Calculated properties

Within r2SCAN meta-GGA, Pt$_5$Cu (P4/mmm, tetragonal) is found to have a mass density of 19.58 g/cm3, an avg. NN distance r$_{NN}$ of 2.699 Å, a lattice parameter a of 2.754 Å, a cell parameter along the c axis of 11.62 Å and a ⟨d⟩ from the Pt site to its 12 NNs of 2.763 Å.
Within r2SCAN meta-GGA, Ti2CuB2 (P4/mbm) is found to have a mass density of 5.607 g/cm3, an avg. NN distance r$_{NN}$ of 2.095 Å, a lattice parameter a of 5.757 Å, a cell parameter along the c axis of 3.232 Å and a ⟨d⟩ from the Cu site to its 12 NNs of 2.558 Å.
Sr$_2$PdLiN (P4/mmm, tetragonal) was studied in DFT (PBEsol), where its mass density equals 4.823 g/cm3, its avg. NN distance r$_{NN}$ equals 2.463 Å, its lattice parameter a equals 5.157 Å, its cell parameter along the c axis equals 3.918 Å and its ⟨d⟩ from the Li site to its 2 NNs equals 1.959 Å.
K$_2$CoO$_2$F (P$\bar{3}$m1, trigonal) was studied in r2SCAN meta-GGA, where its mass density equals 4.154 g/cm3, its avg. NN distance r$_{NN}$ equals 2.251 Å, its lattice parameter a equals 3.062 Å, its cell parameter along the c axis equals 9.261 Å and its ⟨d⟩ from the Co site to its 6 NNs equals 1.991 Å.
Within DFT (PBEsol), CsSnH (Ama2, orthorhombic) is found to have a mass density of 4.301 g/cm3, an avg. NN distance r$_{NN}$ of 2.158 Å, a lattice parameter a of 4.794 Å, a b-axis length of 14.09 Å, a cell parameter along the c axis of 5.777 Å and a ⟨d⟩ from the Cs site to its 2 NNs of 2.862 Å.
Pt$_2$AuIn (P4/mmm, tetragonal) was studied in DFT (PBEsol), where its mass density equals 17.71 g/cm3, its avg. NN distance r$_{NN}$ equals 2.835 Å, its lattice parameter a equals 4.099 Å, its cell parameter along the c axis equals 3.917 Å and its ⟨d⟩ from the Pt site to its 12 NNs equals 2.856 Å.
Within DFT (PBEsol), InSb$_3$P$_2$As$_2$ (Cm, monoclinic) is found to have a mass density of 5.457 g/cm3, an avg. NN distance r$_{NN}$ of 2.615 Å, a lattice parameter a of 16.34 Å, a b-axis length of 3.959 Å, a cell parameter along the c axis of 6.641 Å and a ∠(a, c) of the conventional cell of 101.5 degrees.
CaYAu$_2$Ge$_2$ (P$\bar{3}$m1, trigonal) was studied in DFT (PBEsol), where its mass density equals 8.845 g/cm3, its avg. NN distance r$_{NN}$ equals 2.744 Å, its lattice parameter a equals 4.419 Å, its cell parameter along the c axis equals 7.419 Å and its ⟨d⟩ from the Au site to its 3 NNs equals 2.553 Å.
Sr$_2$Pt$_3$Sn (R$\bar{3}$m, rhombohedral) was studied in r2SCAN meta-GGA, where its mass density equals 11.36 g/cm3, its avg. NN distance r$_{NN}$ equals 2.926 Å, its lattice parameter a equals 5.803 Å, its cell parameter along the c axis equals 13.21 Å and its ⟨d⟩ from the Pt site to its 12 NNs equals 3.078 Å.
PdPt$_3$Se$_4$ (C2/m, monoclinic) was studied in DFT (PBEsol), where its mass density equals 11.29 g/cm3, its avg. NN distance r$_{NN}$ equals 2.542 Å, its lattice parameter a equals 12.10 Å, its b-axis length equals 3.804 Å, its cell parameter along the c axis equals 7.097 Å and its ∠(a, c) of the conventional cell equals 114.9 degrees.
Within r²SCAN+rVV10, Mo$_2$SnS$_6$ (P$\bar{3}$m1, trigonal) is found to have a mass density of 4.750 g/cm3, an avg. NN distance r$_{NN}$ of 2.465 Å, a lattice parameter a of 3.398 Å, a cell parameter along the c axis of 17.58 Å and a ⟨d⟩ from the Mo site to its 6 NNs of 2.445 Å.
ordered Ga$_{0.5}$Al$_{0.5}$P$_{0.75}$Sb$_{0.25}$ (R3m, rhombohedral) was studied in r2SCAN meta-GGA, where its mass density equals 3.773 g/cm3, its avg. NN distance r$_{NN}$ equals 2.398 Å, its lattice parameter a equals 3.983 Å, its cell parameter along the c axis equals 39.22 Å and its ⟨d⟩ from the Sb site to its 4 NNs equals 2.571 Å.
Within r2SCAN meta-GGA, TiV$_2$C$_2$ (R$\bar{3}$m, rhombohedral) is found to have a mass density of 5.462 g/cm3, an avg. NN distance r$_{NN}$ of 2.036 Å, a lattice parameter a of 2.957 Å, a cell parameter along the c axis of 20.93 Å and a ⟨d⟩ from the Ti site to its 6 NNs of 2.160 Å.
Within r2SCAN meta-GGA, Sr$_2$ZrPbO$_6$ (P2$_1$/c, monoclinic) is found to have a mass density of 6.635 g/cm3, an avg. NN distance r$_{NN}$ of 2.185 Å, a lattice parameter a of 5.828 Å, a b-axis length of 5.910 Å, a cell parameter along the c axis of 10.12 Å and a ∠(a, c) of the conventional cell of 125.1 degrees.
Within HSE06 hybrid DFT, Rb$_3$In$_2$I$_5$ (C2/m, monoclinic) is found to have a mass density of 3.848 g/cm3, an avg. NN distance r$_{NN}$ of 3.595 Å, a lattice parameter a of 17.07 Å, a b-axis length of 5.158 Å, a cell parameter along the c axis of 12.60 Å and a ∠(a, c) of the conventional cell of 119.3 degrees.
Within r2SCAN meta-GGA, Rb$_3$AuSeS (R3c, rhombohedral) is found to have a mass density of 4.166 g/cm3, an avg. NN distance r$_{NN}$ of 2.869 Å, a lattice parameter a of 9.209 Å, a cell parameter along the c axis of 18.38 Å and a ⟨d⟩ from the Rb site to its 6 NNs of 3.503 Å.
Within HSE06 hybrid DFT, Al$_2$B$_4$As$_5$P (Cm, monoclinic) is found to have a mass density of 4.321 g/cm3, an avg. NN distance r$_{NN}$ of 2.103 Å, a lattice parameter a of 18.88 Å, a b-axis length of 3.534 Å, a cell parameter along the c axis of 6.123 Å and a ∠(a, c) of the conventional cell of 108.9 degrees.
Within r2SCAN meta-GGA, PtAl$_4$ (R$\bar{3}$m, rhombohedral) is found to have a mass density of 6.434 g/cm3, an avg. NN distance r$_{NN}$ of 2.684 Å, a lattice parameter a of 2.899 Å, a cell parameter along the c axis of 32.23 Å and a ⟨d⟩ from the Pt site to its 6 NNs of 2.608 Å.
Within r2SCAN meta-GGA, MgCd$_2$PClI$_2$ (Pm, monoclinic) is found to have a mass density of 4.020 g/cm3, an avg. NN distance r$_{NN}$ of 2.581 Å, a lattice parameter a of 7.343 Å, a b-axis length of 4.339 Å, a cell parameter along the c axis of 7.383 Å and a ∠(a, c) of the conventional cell of 90.98 degrees.
CuAu-ordered Ga$_{0.5}$Al$_{0.5}$As was studied in r2SCAN meta-GGA, where its mass density equals 4.486 g/cm3, its avg. NN distance r$_{NN}$ equals 2.455 Å, its lattice parameter a equals 4.014 Å, its cell parameter along the c axis equals 5.665 Å and its closest interatomic contact involving gallium equals 2.459 Å.
CaNi$_2$GaSi (I4mm, tetragonal) was studied in r2SCAN meta-GGA, where its mass density equals 5.336 g/cm3, its avg. NN distance r$_{NN}$ equals 2.456 Å, its lattice parameter a equals 4.008 Å, its cell parameter along the c axis equals 9.892 Å and its ⟨d⟩ from the Ni site to its 4 NNs equals 2.320 Å.
Au2P2SeS3 (Cm) was studied in r²SCAN+D3(BJ), where its mass density equals 5.844 g/cm3, its avg. NN distance r$_{NN}$ equals 2.148 Å, its lattice parameter a equals 10.65 Å, its b-axis length equals 6.492 Å, its cell parameter along the c axis equals 6.100 Å and its ∠(a, c) of the conventional cell equals 121.7 degrees.
Rb$_2$MgZnSTe$_2$ (Cm, monoclinic) was studied in r2SCAN meta-GGA, where its mass density equals 3.958 g/cm3, its avg. NN distance r$_{NN}$ equals 2.719 Å, its lattice parameter a equals 14.03 Å, its b-axis length equals 4.465 Å, its cell parameter along the c axis equals 8.575 Å and its ∠(a, c) of the conventional cell equals 121.2 degrees.
hexagonal hafnium diboride was studied in DFT (PBEsol), where its mass density equals 11.38 g/cm3, its avg. NN distance r$_{NN}$ equals 2.036 Å, its lattice parameter a equals 3.128 Å, its cell parameter along the c axis equals 3.445 Å and its average distance from Hf to its 12 nearest neighbors equals 2.496 Å. As measured, HfB2 (P6/mmm) has a density of 11.21 g/cm³ and a = 3.141 Å (hexagonal).